vacancy-compensated La-doped Pca2₁ Hf<sub>0.5</sub>Zr<sub>0.5</sub>O<sub>2</sub>, La on 6.25% of cation sites and vacancies on 1.56% of O sites, polar-phase (111) in-plane lattice, ε<sub>∥</sub> = +3%, this phase in its lowest-energy epitaxial orientation, single quasirandom Hf<sub>15</sub>Zr<sub>15</sub>La<sub>2</sub>O<sub>63</sub> supercell / r²SCAN+rVV10 / volume per cation site 35.27 Å3 / half the trace of the in-plane stress tensor (tensile positive) 7.8 GPa
graphitic-like hexagonal AlN (planarity enforced) with all-Y cation columns along c making up 8.33% of the cation sites, supercell of Al<sub>44</sub>Y<sub>4</sub>N<sub>48</sub>, σ<sub>ij</sub> = 0 for all components / r²SCAN+rVV10 / volume per cation site 20.71 Å3 / unit-cell c/a ratio 1.296
(Ga, La)-codoped w-AlN with Ga on 4.17% and La on 4.17% of cation sites, fully relaxed Al<sub>44</sub>Ga<sub>2</sub>La<sub>2</sub>N<sub>48</sub> supercell, one special quasi-random structure / r²SCAN+rVV10 / volume per cation site 21.55 Å3 / unit-cell c/a ratio 1.604 / average internal cell parameter u, in units of c 0.3816
vacancy-compensated Sc-doped Pca2₁ ZrO<sub>2</sub>, Sc on 6.25% of cation sites and vacancies on 1.56% of O sites, biaxially strained (+1%) (001) film, single Zr<sub>30</sub>Sc<sub>2</sub>O<sub>63</sub> SQS, coherent polarization reversal, O-crossing path through Pbcm (cation planes traversed) / r²SCAN+rVV10 / volume per cation site (TS) 33.48 Å3 / computed energy band gap (at the transition state) 3.60 eV
polar orthorhombic (Pca21) ZrO2 with Si on 6.25% of the cation sites, clamped to the polar phase's (001) plane at -1% biaxial strain, in its own lowest orientation, one quasi-random Zr30Si2O64 cell / r²SCAN+rVV10 / volume per cation site 33.43 Å3 / half the trace of the in-plane stress tensor (tensile positive) -4.1 GPa
rocksalt-structured ZnO with substitutional Mg at a cation fraction of 75%, fully relaxed Mg<sub>36</sub>Zn<sub>12</sub>O<sub>48</sub> supercell, one special quasi-random structure / r²SCAN+rVV10 / volume per cation site 18.66 Å3
Ca:HfO<sub>2</sub> in the antipolar Pbca phase, 3.12 cation% Ca, with compensating V_O on 1.56% of O sites, polar-phase (111) in-plane lattice, ε<sub>∥</sub> = -3%, this phase in its lowest-energy epitaxial orientation, single quasirandom Hf<sub>31</sub>CaO<sub>63</sub> supercell / r²SCAN+rVV10 / volume per cation site 32.03 Å3 / half the trace of the in-plane stress tensor (tensile positive) -12.4 GPa
ZrO<sub>2</sub>:Ge (polar orthorhombic, Pca2_1) with Ge on 3.12% of cation sites and 3.12% of O sites vacant, the vacancies uncompensated, stress-free, one SQS (Zr<sub>31</sub>GeO<sub>62</sub>), homogeneous switching, polar layers become spacers and spacers become polar / r²SCAN+rVV10 / volume per cation site (TS) 34.05 Å3 / computed energy band gap (at the transition state) 1.86 eV
antipolar orthorhombic (Pbca) HfO2 with La on 12.5% of the cation sites and compensating vacancies on 3.12% of the O sites, stress-free, one quasi-random Hf28La4O62 cell / r²SCAN+rVV10 / volume per cation site 34.29 Å3
Cd:Hf<sub>0.5</sub>Zr<sub>0.5</sub>O<sub>2</sub> in the antipolar Pbca phase, 6.25 cation% Cd, with compensating V_O on 3.12% of O sites, fully relaxed Hf<sub>15</sub>Zr<sub>15</sub>Cd<sub>2</sub>O<sub>62</sub> supercell, one special quasi-random structure / r²SCAN+rVV10 / volume per cation site 33.52 Å3
layered hexagonal Al<sub>0.75</sub>Sc<sub>0.25</sub>N doped with 8.33 cat% Ga, held flat, film constrained in plane to the (0001) net of the wurtzite phase, equibiaxial strain +3%, alloy modeled by one Al<sub>32</sub>Sc<sub>12</sub>Ga<sub>4</sub>N<sub>48</sub> SQS / r²SCAN+rVV10 / volume per cation site 20.87 Å3 / unit-cell c/a ratio 1.317 / half the trace of the in-plane stress tensor (tensile positive) -10.3 GPa
polar orthorhombic (Pca21) ZrO2 with Y on 6.25% of the cation sites and compensating vacancies on 1.56% of the O sites, (111) film at 0% biaxial strain, one quasi-random Zr30Y2O63 cell, uniform polarization reversal through the tetragonal structure / r²SCAN+rVV10 / volume per cation site (TS) 34.21 Å3 / computed energy band gap (at the transition state) 4.07 eV
vacancy-compensated Ba-doped Pca2₁ HfO<sub>2</sub>, Ba on 3.12% of cation sites and vacancies on 1.56% of O sites, +1% biaxially strained (111) film, disorder represented by a single Hf<sub>31</sub>BaO<sub>63</sub> SQS, concerted polarization flip, polar and spacer layers exchanging roles / r²SCAN+rVV10 / volume per cation site (TS) 35.30 Å3 / computed energy band gap (at the transition state) 4.63 eV
Ti-substituted Pca2₁ HfO<sub>2</sub>, 12.5% of cation sites, (111) film, 0% epitaxial strain, one Hf<sub>28</sub>Ti<sub>4</sub>O<sub>64</sub> SQS supercell / r²SCAN+rVV10 / volume per cation site 32.52 Å3 / mean polar shift of the anions from ideal fluorite positions 0.281 Å / half the trace of the in-plane stress tensor (tensile positive) -0.2 GPa
Gd/Nb co-substituted Pca2₁ Hf<sub>0.5</sub>Zr<sub>0.5</sub>O<sub>2</sub> (Gd on 12.5% of cation sites, Nb on 12.5% of cation sites), fully relaxed Hf<sub>12</sub>Zr<sub>12</sub>Gd<sub>4</sub>Nb<sub>4</sub>O<sub>64</sub> supercell, one special quasi-random structure / r²SCAN+rVV10 / volume per cation site 34.10 Å3 / mean polar shift of the anions from ideal fluorite positions 0.285 Å
orthorhombic Pca2₁ HfO<sub>2</sub>, (001)-oriented film under +2% epitaxial (biaxial) strain, coherent switching in which polar and spacer layers interchange / r²SCAN+rVV10 / volume per cation site (TS) 34.44 Å3 / computed energy band gap (at the transition state) 5.08 eV
(Ca, Hf)-codoped w-GaN with Ca on 25% and Hf on 25% of cation sites, fully relaxed Ga<sub>24</sub>Ca<sub>12</sub>Hf<sub>12</sub>N<sub>48</sub> supercell, one special quasi-random structure / r²SCAN+rVV10 / volume per cation site 27.23 Å3 / unit-cell c/a ratio 1.531 / average internal cell parameter u, in units of c 0.3942
wurtzite Al0.75Sc0.25N with In on 8.33% of the cation sites, stress-free, one quasi-random Al32Sc12In4N48 cell, lowest unconstrained path found for polarization reversal in 48 formula units / r²SCAN+rVV10 / volume per cation site (TS) 23.52 Å3 / c/a ratio at the saddle point 1.556 / computed energy band gap (at the transition state) 3.19 eV
t-HfO<sub>2</sub>:Pb (P42/nmc) with 3.12% Pb on the cation sublattice and 1.56% charge-compensating V_O on the O sublattice, fully relaxed Hf<sub>31</sub>PbO<sub>63</sub> supercell, one special quasi-random structure / r²SCAN+rVV10 (remark: the tetragonal cell is distorted, and is tetragonal only on average) / volume per cation site 33.27 Å3
Mg-substituted wurtzite ZnO (50% of all cation sites) with substitution limited to every second c-plane cation layer, Zn<sub>24</sub>Mg<sub>24</sub>O<sub>48</sub> cell relaxed to zero stress, P reversal in 48 f.u., lowest-energy path obtained with no constraints imposed / r²SCAN+rVV10 / volume per cation site (TS) 22.71 Å3 / c/a ratio at the saddle point 1.362 / computed energy band gap (at the transition state) 2.26 eV
Hf<sub>0.75</sub>Zr<sub>0.25</sub>O<sub>2</sub> in the tetragonal P42/nmc phase, fully relaxed Hf<sub>24</sub>Zr<sub>8</sub>O<sub>64</sub> supercell, one special quasi-random structure / r²SCAN+rVV10 / volume per cation site 33.11 Å3
(Mg, Si)-codoped w-GaN with Mg on 12.5% and Si on 12.5% of cation sites, fully relaxed Ga<sub>36</sub>Mg<sub>6</sub>Si<sub>6</sub>N<sub>48</sub> supercell, one special quasi-random structure / r²SCAN+rVV10 / volume per cation site 22.34 Å3 / unit-cell c/a ratio 1.623 / average internal cell parameter u, in units of c 0.3777
layered hexagonal (held flat) GaN with Sc on 41.7% of the cation sites, with the dopants filling whole columns along c, stress-free, Ga28Sc20N48 cell / r²SCAN+rVV10 / volume per cation site 23.77 Å3 / unit-cell c/a ratio 1.297
(Zn, Hf)-codoped w-GaN with Zn on 12.5% and Hf on 12.5% of cation sites, fully relaxed Ga<sub>36</sub>Zn<sub>6</sub>Hf<sub>6</sub>N<sub>48</sub> supercell, one special quasi-random structure / r²SCAN+rVV10 / volume per cation site 23.66 Å3 / unit-cell c/a ratio 1.604 / average internal cell parameter u, in units of c 0.3812
wurtzite Al0.67Sc0.33N with La on 16.7% of the cation sites, stress-free, one quasi-random Al24Sc16La8N48 cell, uniform polarization reversal through the layered hexagonal structure / r²SCAN+rVV10 / volume per cation site (TS) 25.52 Å3 / c/a ratio at the saddle point 1.248 / computed energy band gap (at the transition state) 1.50 eV
antipolar orthorhombic (Pbca) ZrO<sub>2</sub> doped with 6.25 cat.% Ti, polar-phase (111) in-plane lattice, ε<sub>∥</sub> = +2%, this phase in its lowest-energy epitaxial orientation, single quasirandom Zr<sub>30</sub>Ti<sub>2</sub>O<sub>64</sub> supercell / r²SCAN+rVV10 / volume per cation site 34.19 Å3 / half the trace of the in-plane stress tensor (tensile positive) 8.3 GPa
(Ca, Zr)-codoped w-GaN with Ca on 12.5% and Zr on 12.5% of cation sites, fully relaxed Ga<sub>36</sub>Ca<sub>6</sub>Zr<sub>6</sub>N<sub>48</sub> supercell, one special quasi-random structure / r²SCAN+rVV10 / volume per cation site 24.99 Å3 / unit-cell c/a ratio 1.583 / average internal cell parameter u, in units of c 0.3848
polar orthorhombic Hf<sub>0.5</sub>Zr<sub>0.5</sub>O<sub>2</sub> whose cation sites are 6.25% La and 6.25% Ga, with 3.12% of the O sites vacant to compensate, stress-free, one SQS (Hf<sub>14</sub>Zr<sub>14</sub>La<sub>2</sub>Ga<sub>2</sub>O<sub>62</sub>), homogeneous switching, polar layers become spacers and spacers become polar / r²SCAN+rVV10 / volume per cation site (TS) 33.96 Å3 / computed energy band gap (at the transition state) 4.10 eV
vacancy-compensated Al-doped Pca2₁ HfO<sub>2</sub>, Al on 6.25% of cation sites and vacancies on 1.56% of O sites, -1% biaxially strained (111) film, disorder represented by a single Hf<sub>30</sub>Al<sub>2</sub>O<sub>63</sub> SQS, concerted polarization flip, polar and spacer layers exchanging roles / r²SCAN+rVV10 (remark: another path to the same state is lower) / volume per cation site (TS) 33.82 Å3 / computed energy band gap (at the transition state) 4.35 eV
wurtzite-structure ZnO with 50% of its cation sites occupied by Cd, zero stress, single Zn<sub>24</sub>Cd<sub>24</sub>O<sub>48</sub> SQS, homogeneous polarization switching via the nonpolar h-BN-like phase / r²SCAN+rVV10 / volume per cation site (TS) 26.31 Å3 / c/a ratio at the saddle point 1.293 / computed energy band gap (at the transition state) 0.61 eV
oxygen-doped wurtzite Ga<sub>0.75</sub>Sc<sub>0.25</sub>N (6.25% of the anion sites) with 2.08% compensating cation vacancies, zero stress, single Ga<sub>35</sub>Sc<sub>12</sub>N<sub>45</sub>O<sub>3</sub> SQS, homogeneous polarization switching via the nonpolar h-BN-like phase / r²SCAN+rVV10 / volume per cation site (TS) 23.01 Å3 / c/a ratio at the saddle point 1.334 / computed energy band gap (at the transition state) 2.09 eV
Y/Nb co-substituted Pca2₁ HfO<sub>2</sub> (Y on 6.25% of cation sites, Nb on 6.25% of cation sites), fully relaxed, one Hf<sub>28</sub>Y<sub>2</sub>Nb<sub>2</sub>O<sub>64</sub> SQS, lowest unconstrained polarization switching pathway found for 32 f.u. / r²SCAN+rVV10 / volume per cation site (TS) 33.07 Å3 / computed energy band gap (at the transition state) 3.54 eV